Simulation summary

Q: What does optB88-vdW give for a neutral Hf-on-Zr antisite in Hf2ZrS4Te2 in P3m1 (36-atom cell)?
A: The density of states within about 0.4 eV of the Fermi energy is 0.225 states/eV per atom.